[r²SCAN ΔSCF on r²SCAN+rVV10 geometries] bare NiSi(010), in the setting Pnma, whose b is the shortest axis, surface Ni atom (bonded to H and 5 Si, and to Si of the adsorbate; 0.2 Å above the adsorbate-free surface's top heavy atom) beside intact adsorbed SiH2(NMe2)2, coverage 0.89 per nm² (remark: its lab check passed, but had no case like this; the thin slab distorts; the surface is metastable, as it has a lower form; its calibration, in a metal, may not carry over): core-level Ni 2p3/2 binding energy (from the Fermi level, calibrated to one measured line) = 853.22 eV